DFT results

According to r²SCAN+rVV10, ZrCl4 adsorbed on α-cristobalite SiO2(101) with 2.4 × 10¹⁴ OSiMe3 and 2.4 × 10¹⁴ OH per cm² (not dissociated, surface concentration 0.61E14 cm-2) (remark: distant slab atoms move, so it may depend on the cell's size; one of several forms of this termination) has an adsorption-induced deformation energy of the surface of 0.53 eV, an adsorbate strain energy (distortion/interaction analysis) of 0.60 eV, an interaction energy between the distorted adsorbate and distorted surface of -2.12 eV, a nonlocal vdW term of the adsorption energy of -0.68 eV, a zero-point energy change upon adsorption (ΔZPE) of 0.03 eV and a maximum harmonic frequency of the adsorbate of 410 cm-1. At the GGA-PBEsol level, antisite disorder in titanium trialuminide in #139 (D0₂₂ structure, long-range order parameter S = 0.50, with 1 for perfect order and 0 for a random alloy) (remark: a cell changed shape, which a film might not allow) shows a calculated density of 3.36 g cm⁻³ and a relative volume difference from the pristine crystal with the same number of sites (uncertain by 0.5 percentage points or more) of 2.2 %. According to r²SCAN-D4//ωB97X-D3(BJ), the gas-phase reaction SiCl3(CH2CH2CH3) + Si(O)(OSiH3)3 → SiCl3(CH2CH2CH2) + Si(OH)(OSiH3)3 (second reactant: a molecular model of a non-bridging oxygen, which is an Si-O radical; surface modeled: silica) (remark: not checked against measurements) has a heat of reaction ΔH at 298 K of -86.9 kJ mol⁻¹. According to HSE06 ΔSCF on r²SCAN geometries, a vacancy on the aluminum sublattice next to a vacancy on the nitrogen sublattice in aluminum nitride (charge 0, atom: N with 3 Al at 1.78 to 1.80 Å, 2.1 Å from the defect) (remark: such values missed their lab check) has a binding-energy shift of the N 1s photoemission peak from its position in the defect-free material of -1.94 eV. At the B3LYP-D4/C-PCM level, the aqueous cleavage of the Si-Si bond of Si(SiH3)(OH)2-SiH3 (a cluster model of silicon) by H3PO4 (3 further explicit waters, etchant at 1 mol/L, direct path with no adduct) (remark: this method missed its lab check) shows a Gibbs free energy at 25 °C of the upper point relative to the lower point (points taken from the ωB97M-V barrier) of 95.8 kJ mol⁻¹. According to r²SCAN+rVV10, the ligand transfer Cl* + Zn(C2H5)2 → C2H5* + ZnCl(C2H5), which hands C2H5 to a top Hf atom (originally bonded to 4 O and 3 Cl) on Cl-covered monoclinic HfO2(-111), 9.2 Cl atoms/nm² (1.31 nm² slab cell) (remark: includes the strain of a crowded layer; the saddle covers only part of the step) has an interatomic C-Hf distance in the activated complex (bond made by the reaction) of 2.45 angstrom, an interatomic Zn-Cl distance in the activated complex (bond made by the reaction) of 3.39 angstrom, a Zn-C separation at the saddle point (bond broken in the reaction) of 2.54 angstrom and a minimum possible magnitude of the TS imaginary frequency of 41 cm-1. At the transition-state theory on optB88-vdW//r²SCAN+rVV10 level, the reaction [C4H9S]* + WF6 → F* + [C4H9S]WF5 at a full inhibitor layer of butanethiol (bound by BuSH → C4H9S* + ½ H2; 5.6 per nm²), less one molecule per cell, on bare TiN(100) surface (at a gas pressure of 10 Pa, in a 1.78 nm² simulation cell) (remark: not checked against measurements; an unconfirmed saddle; the reference layer relaxed to a lower form; with estimated vibrations) shows an activation energy for reaction out of the adsorbed state from the Arrhenius equation at 400 °C of 0.54 eV, a log10 of the surface reaction rate constant relative to the adsorbed state, k in s⁻¹, T = 400 °C of 6.8 and a log10 of the reaction probability at 400 °C of -4.6. At the transition-state theory on optB88-vdW//r²SCAN+rVV10 level, the reaction Mo(PhEt)2 → C16H19Mo* + H* (by C-H scission; Mo(PhEt)2 = bis(ethylbenzene)molybdenum) at a full inhibitor layer of acetylacetone (enol) (bound by Hacac → C5H7O2* + ½ H2; 3.3 per nm²), less one molecule per cell, on clean Mo(110) surface (at a gas pressure of 10 Pa, in a 1.54 nm² simulation cell) (remark: not checked against measurements; with estimated vibrations) shows an activation energy for reaction out of the adsorbed state from the Arrhenius equation at 250 °C of 0.72 eV, a log10 of the surface reaction rate constant relative to the adsorbed state, k in s⁻¹, T = 250 °C of 5.5, a log10 of the reverse rate constant in s⁻¹ at 250 °C of 1.8 and a log10 of the reaction probability at 250 °C of -3.3. According to r2SCAN meta-GGA, an O atom (bonded to 1 In, 1 Ga and 1 Zn; 3.44 Å from the defect) at an O vacancy (charge 0; the missing O was bonded to 1 In and 3 Zn; nearest metals Zn at 1.5 Å, Zn at 1.7 Å, Zn at 1.8 Å, In at 2.3 Å and Zn at 3.3 Å) in amorphous In-Ga-Zn oxide (In:Ga:Zn = 1:1:4) (remark: such values missed their lab check; a learned potential made the glass) has an electric quadrupole coupling constant C_Q of the O-17 nucleus of 5.24 MHz and an asymmetry η_Q of the quadrupole coupling tensor of 0.45. At the scalar-relativistic r²SCAN level, a pair of neutral C and Mg atoms in vacuum (lowest-energy state found, with respect to the isolated atoms) (remark: not checked against measurements) shows an E_int at R = 1.3 Å of 7.331 eV, an E_int at R = 1.4 Å of 4.132 eV, an E_int at R = 1.5 Å of 1.750 eV, an E_int at R = 1.6 Å of 0.164 eV, an E_int at R = 1.8 Å of -1.469 eV and an E_int at R = 2 Å of -1.960 eV. According to r²SCAN on r²SCAN+rVV10 geometries, a C atom (in C4H4S; bonded to H and 2 C, and to Co of the surface; C-C 1.43 to 1.45 Å, C-surface Co 2.30 Å) of reacted thiophene (rearranged) on bare Co(0001) (coverage 1.19 per nm²) (remark: other products may be lower) has a C Bader charge (ground state) of -0.15 e, a final-state Bader charge of C, including the core-hole charge of -1.22 e and a number of electrons gained by the adsorbate on core-hole formation from Bader analysis, which overestimates the charge transfer of 0.85. According to r²SCAN+rVV10//rev-vdW-DF2, the reaction Ru(PhEt)(chd)* + O* → Ru(PhEt)* + cyclo[CH(O)CH2CH2CHCHCH]* on Ru(0001) (PhEt: ethylbenzene, chd: 1,3-cyclohexadiene) (remark: the same calculation in rev-vdW-DF2 missed its lab check; the path may rise further; only an estimate, as no saddle converged) has an activation barrier with respect to the separately adsorbed reactants of 1.18 eV. According to LAK on r²SCAN geometries, an In atom (bonded to 5 O at 2.05 to 2.46 Å) in amorphous phase of In-Ga-Zn-O with 5:1:3 cation stoichiometry (defect-free quenched configuration #3) (remark: such values missed their lab check, which had only other elements; a learned potential made the glass) has a C_Q(¹¹⁵In) of 223 MHz. At the RPBE ΔSCF on r²SCAN+rVV10 geometries level, a surface Ir atom (bonded to 9 Ir, and to C of the adsorbate; 0.1 Å above the adsorbate-free surface's top heavy atom) beside intact adsorbed CoCp(CO)2 on bare Ir(111) (coverage 0.98 per nm²) (remark: its lab check passed, but had no case like this; partly dissociated, with a bond stretched by over 18%; at best metastable, as a reacted form is lower) shows an Ir 4f7/2 binding energy (referenced to the Fermi level, calibrated to one measured line) of 60.39 eV and an Ir 4f7/2 core-level shift with respect to the substrate line of -0.42 eV. At the B3LYP-D4/C-PCM with no outer waters level, the aqueous [Si(C6H6O7)(OH)2(H2O)] complex (trigonal bipyramidal, singlet, ligand bound by 1 alcohol O and 1 carboxyl O, protonated at carboxyl O ×2; ligand, in any protonation state: citrate) shows a bond length from Si to the ligand's alcohol O of 1.679 Å, a Si–O coordination distance for the bound carboxyl group of 1.788 angstrom, a d(Si–OH) of 1.644 angstrom and a Si–OH2 bond length of 1.915 angstrom. At the LAK on r²SCAN geometries level, an In atom (bonded to 5 O at 2.10 to 2.24 Å) in amorphous In-Ga-Zn oxide (In:Ga:Zn = 4:1:1) (defect-free, quenched sample 4) (remark: such values missed their lab check, which had only other elements; a learned potential made the glass) shows a C_Q(¹¹⁵In) of 241 MHz. According to r²SCAN + transition-state theory, interstitial H in amorphous In-Ga oxide (In:Ga = 1:2) (180-atom sample no. 8) (remark: a learned potential made the glass; the activation energy is too high, to judge by measurements) has a log10 of the defect diffusion coefficient in cm²/s for charge state +1 at 100 °C of -22.5, a log10 of the defect diffusion coefficient in cm²/s for charge state +1 at 200 °C of -18.0, a log10 of the defect diffusion coefficient in cm²/s for charge state +1 at 300 °C of -15.0 and a log10 of the defect diffusion coefficient in cm²/s for charge state +1 at 400 °C of -12.9. According to ωB97X-D3(BJ), the reactant complex of the gas-phase reaction Al(CH3CH(CH3)O)(CH3)2 + Si(OH)(OSiH3)3 → Al(OSi(OSiH3)3)(CH3)2 + CH3CH(CH3)OH (singlet; second reactant: a molecular model of a lone silanol; surface modeled: silica) has a r_H–O (bond formed during the reaction) of 1.86 angstrom and a H-O MBO (bond formed on reaction) of 0.06. At the LAK on r²SCAN geometries level, an In atom (neighbours O at 2.05, 2.09, 2.16 and 2.21 Å; nearest metal Ga at 3.13 Å; 2.09 Å from the defect) at an O vacancy (charge +1; the missing O was bonded to 1 In, 1 Ga and 1 Zn; nearest metals Ga at 1.9 Å, In at 2.1 Å, Zn at 2.7 Å, Zn at 2.8 Å and Zn at 3.4 Å) in low-density amorphous structure of InGaZnO4 at 5.53 grams per cubic centimetre (remark: a learned potential made the glass; it may ionize in a larger cell; this form is never the stable one in HSE06) shows a s-orbital spin population in the atom's PAW sphere of 0.029 electrons, a p-orbital spin population in the atom's PAW sphere of 0.021 electrons and a local d spin magnetization in the PAW sphere of 0.008 electrons. According to harmonic transition-state theory on r²SCAN+rVV10//rev-vdW-DF2, the surface reaction Si2H6* → SiH3SiH2* + H* on the Si-terminated PtSi(011) surface (axes b < a < c) (remark: the same calculation in rev-vdW-DF2 missed its lab check on barriers) has a decadic logarithm of the forward rate coefficient in s⁻¹ at 200 °C of 10.5, a decadic logarithm of the forward rate coefficient in s⁻¹ at 300 °C of 10.7, a decadic logarithm of the forward rate coefficient in s⁻¹ at 400 °C of 10.9, a 300 °C reverse rate constant per site at unit coverages, log10(k/s⁻¹) of -3.0 and a base-10 logarithm of the reactive sticking coefficient at 300 °C of -1.2. According to G₀W₀@r²SCAN + r²SCAN+rVV10 relaxation energies, interstitial N in wurtzite CdS in P63mc (remark: a lower state may be missing; not converged with the cell's size; not checked against measurements) has a (0/-1) CTL above the VBM of 2.33 eV. At the RPBE//rev-vdW-DF2 level, the reaction RhCp(CO)2(g) + 17/6 H2(g) → Rh(s) + 2/3 CpH(g) + 2 CO(g) + 5/3 CH4(g) (remark: this method missed its lab check, putting depositions too far uphill) shows a reaction energy (electronic) of -0.82 eV, a ΔG at 200 °C with each gas at 1 bar of -1.03 eV, a ΔG at 300 °C with each gas at 1 bar of -1.14 eV and a ΔG at 400 °C with each gas at 1 bar of -1.24 eV. At the HSE06 hybrid DFT level, AlN (wurtzite), Sb content 4.17% of cation sites (zero external stress, random alloy modelled by one Al46Sb2N48 SQS) (remark: the same calculation in r2SCAN+rVV10 missed its lab check) shows a high-frequency relative permittivity ε_∞ perpendicular to c of 4.45 and an electronic contribution-only relative permittivity ε_∞,33, 3 ∥ c of 4.58. According to unimolecular rate theory on r²SCAN-D4//PBE0-D3(BJ), gaseous O2 (10 Pa in N2 diluent (100 Pa)) (remark: the same calculation in ωB97M-V missed its lab check on main-group rates) has a log10 of the upper limit to the total single-step unimolecular decomposition rate in s⁻¹ at 100 °C of -67.0, a log10 of the upper limit to the total single-step unimolecular decomposition rate in s⁻¹ at 200 °C of -51.4, a log10 of the upper limit to the total single-step unimolecular decomposition rate in s⁻¹ at 300 °C of -41.3 and a log10 of the upper limit to the total single-step unimolecular decomposition rate in s⁻¹ at 400 °C of -34.1.